Within DFT (HSE06), CuVAs2S6 (P1) is found to have a bandgap of the HSE06 calculation used as input to G0W0 of 1.75 eV.